First-principles data

a collision-limit estimate on ωB97M-V//PBE0-D3(BJ) predicts that the gas-phase reaction [InMe2(SH)]2 → 2 InMe2(SH) (remark: not checked against measurements) has a log10 of an upper bound on the high-pressure rate constant in s⁻¹ (200 °C) of 5.0, a log10 of an upper bound on the high-pressure rate constant in s⁻¹ (300 °C) of 7.7 and a log10 of an upper bound on the high-pressure rate constant in s⁻¹ (400 °C) of 9.6.
ωB97M-V/SMD//B3LYP-D4 predicts that the first transition state in the aqueous cleavage of the Si-Si bond of SiF-Si under the dimer of a nine-atom cage cut from Si(100) and capped with H (a cluster model of silicon) by HF2⁻ (3 further explicit waters, etchant at 1 mol/L, associative path; at this point: Si-F forms) has a Si-Si Wiberg bond order (bond to the leaving group) of 0.95, an intrinsic atomic orbital charge on the central Si of 0.70 e, an intrinsic atomic orbital charge on the leaving Si of 0.20 e and a Si-F Wiberg bond order (forming bond) of 0.15.
PBE0-D3(BJ)//ωB97X-D3(BJ) predicts that the gas-phase dissociation [InH3]2 → InH3 + InH3 (remark: not checked against measurements) has a bond dissociation energy at 0 K of 0.97 eV.
HSE06 on r2SCAN+rVV10 geometries predicts that GaN:Y (50 cat%), layered hexagonal structure with the layers fixed flat (cell and ions relaxed to zero stress, single Ga24Y24N48 SQS cell) (remark: not checked against measurements) has a highest filled level relative to the wurtzite phase's (aligned at the anions) of 0.57 eV and a lowest empty level relative to the wurtzite phase's (aligned at the anions) of -0.16 eV.
HSE06 on r2SCAN geometries predicts that an In atom (bonded to 6 O; 3.42 Å from the defect) at interstitial H (charge -1; as H on metal; nearest metals In at 1.7 Å, In at 2.1 Å, In at 3.1 Å, Ga at 3.2 Å and Ga at 3.4 Å) in non-crystalline In–Ga–Zn oxide with [In]:[Ga]:[Zn] = 4:1:1 (remark: such values missed their lab check, which had only other elements; a learned potential made the glass; usually not the lowest form at this charge) has a quadrupole coupling C_Q of ¹¹⁵In of -114 MHz.
ωB97M-V//ωB97X-D3(BJ) gives the AlH⁺ + H + 2e⁻ channel in electron ionization of gaseous AlH2 (remark: not checked against measurements) a thermochemical threshold energy at 0 K of 10.12 eV.
optB88-vdW//rev-vdW-DF2 predicts that the reaction MoO2Br2* → MoO2Br* + Br* on Mo(110) precovered with 10.7 H per nm² (1.12 nm² cell) (remark: the same calculation in rev-vdW-DF2 missed its lab check on clean surfaces' barriers; the layer rearranges into a higher form than its reference, and a lower one may exist) has an energy of the transition state relative to the gas-phase reactant of -4.12 eV and an energy of the transition state less that on the clean surface, both relative to the gas of 1.00 eV.
B2GP-PLYP-D3(BJ)//ωB97X-D3(BJ) gives the NH2CH⁺ + H + 2e⁻ channel in electron ionization of gaseous CH2NH2 (parent molecule: aminomethyl radical) (remark: not checked against measurements) a thermochemical threshold energy at 0 K of 11.22 eV.
B2GP-PLYP-D3(BJ)//ωB97X-D3(BJ) gives the gas-phase dissociative electron attachment e⁻ + MoO2Br2 → MoO2Br + Br⁻ (remark: not checked against measurements) a thermochemical threshold energy at 0 K of 0.58 eV.
a mean-field microkinetic model on r2SCAN+rVV10//rev-vdW-DF2 (worse than guessing on published processes) predicts that thermal ALD of Al3Ti on Al-terminated Al3Ti(110) from Ti(CH3)2Cp2, then AlCl3, then H2 (doses: 10 Pa for 2 s then 100 Pa for 10 s then 100 Pa for 10 s, with 5 s purges) (remark: this model missed its lab check; the model has no sink for the precursor's carbon, so any that stays limits growth; saturation is unsure, as dense layers rebuild the surface; etching, with solid TiC favoured; that may be false, as this functional puts deposition too far uphill) has a net Al growth per cycle (400 °C) of -0.68 atoms/nm² and a net Ti growth per cycle (400 °C) of -0.23 atoms/nm².
r2SCAN-D4//ωB97X-D3(BJ) gives the reaction AsH2(OH)(g) + e⁻ → AsH2⁺(g) + OH(g) + 2e⁻ (remark: not checked against measurements) a thermochemical threshold energy at 0 K of 12.79 eV.
r2SCAN meta-GGA gives interstitial O in amorphous In-Ga oxide (In:Ga = 2:1) (at a site where it rests at charge 0 as a peroxide ion, with O bonded to Ga at 2.02 Å, Ga at 2.02 Å, In at 2.30 Å, and O bonded to In at 2.20 Å, In at 2.21 Å) (remark: a learned potential made the glass; not checked against measurements, and a related check on crystals missed; the RPA puts such levels lower in energy; one site in one model) a transition level below conduction band (0/-2) of 0.62 eV.
LAK on r2SCAN geometries gives an O atom (bonded to 2 In, 1 Ga and 1 Zn at 1.96 to 2.20 Å) in amorphous InGaZnO4 (defect-free, melt-quenched sample 7) (remark: such values missed their lab check; a learned potential made the glass) a quadrupole coupling C_Q of ¹⁷O of -3.04 MHz.
rev-vdW-DF2 gives the NO/Ru(10-11) adsorption system (remark: this method missed its lab check on binding energies) a harmonic free energy of adsorption at 10 Pa (200 °C) of -1.79 eV, a harmonic free energy of adsorption at 10 Pa (300 °C) of -1.52 eV and a harmonic free energy of adsorption at 10 Pa (400 °C) of -1.26 eV.
one-shot HSE06 on r2SCAN+rVV10 orbitals and geometries predicts that a free-standing (110) film of 6 cation layers cut from non-polar orthorhombic (Pbcn) Hf0.5Zr0.5O2 (indexed on a 5.0 × 5.7 × 5.2 Å cell, Hf and Zr in alternate planes, bare) (remark: not checked against measurements; the k-mesh can miss a band edge) has an ionisation energy (mean of both faces) of 7.39 eV, an electron affinity (mean of both faces) of 1.62 eV and a calculated band gap (counting any surface states) of 5.78 eV.
LAK on r2SCAN geometries gives an In atom (bonded to 6 O; 3.38 Å from the defect) at interstitial H (charge -1; as H on metal; nearest metals In at 1.8 Å, Zn at 1.9 Å, Zn at 1.9 Å, Zn at 2.3 Å and Ga at 3.2 Å) in non-crystalline In–Ga–Zn oxide with [In]:[Ga]:[Zn] = 2:1:1 (remark: such values missed their lab check, which had only other elements; a learned potential made the glass; usually not the lowest form at this charge) a quadrupole coupling C_Q of ¹¹⁵In of -103 MHz.
ωB97X-D3(BJ) gives gaseous TiCpCl2⁺ (singlet, cation of: dichloro(cyclopentadienyl)titanium) a Hirshfeld charge on the Ti atom of 0.60 e, a Hirshfeld charge on the cyclopentadienyl ligand of 0.48 e and a Hirshfeld charge on each Cl atom of -0.04 e.
DFT-LDA predicts that wurtzite Al0.75Sc0.25N with Be on 6.25% of the cation sites and compensating vacancies on 2.08% of the N sites (stress-free, one quasi-random Al33Sc12Be3N47 cell, single domain) (remark: not checked against measurements) has an elastic constant C11 of 301 GPa, an elastic constant C12 of 143 GPa, an elastic constant C13 of 128 GPa, an elastic constant C33 of 226 GPa and an elastic constant C44 of 92 GPa.
r2SCAN meta-GGA predicts that a Sb dopant on a Ti site (Sb_Ti) in anatase (titanium dioxide) has a Bader charge of the Sb atom (defect charge +1) of 3.18 e.
r2SCAN meta-GGA gives ordinary oxygen site in the vicinity of the interface of amorphous Al2O3 on amorphous InGaZn4O7 (1.0 Å into the amorphous InGaZn4O7 from interface 1, total charge +1, reaction: among the atoms of O-H, a step that breaks Zn-O and O-H and forms In-O and O-H) (remark: one path at one site in one model; not checked against measurements) a reaction energy (final less initial state) of 0.61 eV.
HSE06-D3(BJ)//r2SCAN+rVV10 predicts that bis(cyclopentadienyl)dihydridomolybdenum adsorbed on methylated a-SiO2 representing SiOCH, with surface densities of 2.8 nm⁻² for Si-CH3 and 1.4 nm⁻² for OH (1.45 nm² of surface per supercell) (remark: not checked against measurements; one patch of a glass that a learned potential made; the slab may have a lower form) has a molecular adsorption energy (negative if bound) of -1.02 eV.
RPBE//r2SCAN+rVV10 predicts that the reaction 1/2 I2(g) → I(surface) on initially clean Al(110) after adsorption of 13.3 I atoms per nm² (periodic surface cell, 0.90 nm² in area) (remark: r2SCAN+rVV10 missed its lab check; a rebuilt layer, which a real surface needn't reach) has a mean reaction energy (from zero up to this coverage) of -0.68 eV and a mean reaction energy (from 8.9 per nm² up to this coverage) of -0.01 eV.
ωB97X-D3(BJ) predicts that gaseous ZrCl3(StBu)⁻ (doublet, anion of: (tert-butanethiolato)trichlorozirconium) has a Hirshfeld charge on the Zr atom of 0.34 e, a least positive Hirshfeld charge on one Cl atom of -0.34 e, a most positive Hirshfeld charge on one Cl atom of -0.32 e, a Hirshfeld charge on the tert-butanethiolato ligand of -0.35 e, a Hirshfeld spin population on the Zr atom of 0.77 and a lowest Hirshfeld spin population on one Cl atom of 0.04.
rev-vdW-DF2 gives the reaction EtCpH* → (EtCp)* + H* on Ni-terminated δ-Ni2Si(100) (axes b < a < c) (EtCpH: 1-ethylcyclopentadiene) a C-H distance in the transition state (breaking bond) of 1.43 Å, a magnitude of the transition state's imaginary frequency (rigid slab) of 730 cm-1, a net Bader charge on the adsorbate in the transition state of -0.21 e and a zero-point correction to the forward barrier of -0.17 eV.
rev-vdW-DF2 predicts that CH3CNCH(a) → CH2CNCH(a) + H(a) on the Ir(111) facet (remark: not checked against measurements) has a reaction energy (each species adsorbed separately) of -0.06 eV.
r2SCAN meta-GGA gives an In dopant on a Zr site (In_Zr) in baddeleyite (zirconia) (q = -1) (remark: such values missed their lab check) an initial-state O 1s binding-energy shift from the perfect crystal (one atom 2.1 Å from the defect's centre, the lower in value of 2 sorts there) of -0.39 eV, an initial-state O 1s binding-energy shift from the perfect crystal (one atom 2.1 Å from the defect's centre, the higher in value of 2 sorts there) of -0.33 eV, an initial-state O 1s binding-energy shift from the perfect crystal (mean over 2 atoms 2.2 Å from the defect's centre, the lower in value of 2 sorts there) of -0.40 eV, an initial-state O 1s binding-energy shift from the perfect crystal (one atom 2.2 Å from the defect's centre, the higher in value of 2 sorts there) of -0.25 eV, an initial-state O 1s binding-energy shift from the perfect crystal (one atom 2.3 Å from the defect's centre) of -0.24 eV and an initial-state O 1s binding-energy shift from the perfect crystal (one atom 2.4 Å from the defect's centre) of -0.46 eV.
r2SCAN+rVV10 gives the reaction O-H* + WCl5 → O-WCl4* + HCl at a full inhibitor layer of acetic acid (bound by AcOH + OH* → C2H3O2* + H2O; 5.4 per nm²) on amorphous Al2O3 surface with an OH density of 7.2 nm⁻² (1.11 nm² of surface per supercell) (remark: not checked against measurements; a surface atom is drawn up, over an unknown barrier; an unconfirmed saddle; one patch of a glass that a learned potential made; other bonds change too; the reference layer relaxed to a lower form; the slab has a lower form) a transition-state energy (relative to the separated reactants) of 1.52 eV, an activation barrier (from the adsorbed state) of 2.98 eV and a shift of the transition-state energy by the inhibitor (inhibited less uninhibited surface, each at its best site) of 2.93 eV.
r2SCAN on r2SCAN+rVV10 geometries gives a surface Hf atom (bonded to 6 O, and to O of the adsorbate; 3.2 Å below the adsorbate-free surface's top heavy atom) beside intact adsorbed HCOOH on OH-terminated amorphous HfO2 (6.7 OH nm⁻²) (adsorbate coverage of 0.84 per nm²) (remark: one small patch, and a learned potential made the glass; at best metastable, as a reacted form is lower) a Bader charge of Hf (ground state) of 2.65 e and a Bader charge of Hf (with the core hole, counting its charge) of 2.79 e.
r2SCAN + Boltzmann transport with a constant relaxation time gives SrSn4 in Cmcm (r2SCAN-relaxed structure, a < c < b) (remark: this method missed its lab check on Hall coefficients for a constant mean free path) an ordinary weak-field Hall coefficient at 295 K (negative if electron-like) (field along a) of 0.501 ×10⁻¹⁰ m³/C, an ordinary weak-field Hall coefficient at 295 K (negative if electron-like) (field along b) of 1.29 ×10⁻¹⁰ m³/C, an ordinary weak-field Hall coefficient at 295 K (negative if electron-like) (field along c) of -0.531 ×10⁻¹⁰ m³/C and an ordinary weak-field Hall coefficient at 295 K (negative if electron-like) (averaged over directions) of 0.421 ×10⁻¹⁰ m³/C.
ωB97M-V//ωB97X-D3(BJ) gives the gas-phase dissociation YCl3(OMe2)⁺ → YCl3 + Me2O⁺ (remark: not checked against measurements) a dissociation energy at 0 K of 1.34 eV.
RPBE//rev-vdW-DF2 gives the reaction SiI3CH3* → SiI2CH3* + I* on Si-terminated NbSi2(10-12) (remark: an adsorbed state has a lower form, perhaps behind a barrier; the reactant is unbound in this method, so this means little) an activation barrier from the adsorbed reactant of 0.31 eV.
HSE06 hybrid DFT predicts that an O vacancy near the interface of amorphous ZrO2 on amorphous Al2O3 (1.8 Å into the amorphous ZrO2 from interface 1, total charge +1, reaction: H in the O vacancy → the vacancy + H on a nearby anion) (remark: one path at one site in one model; an end point may not be fully relaxed; the path dips below its start; the products have a lower arrangement; not checked against measurements) has a reaction energy (final less initial state) of 2.92 eV.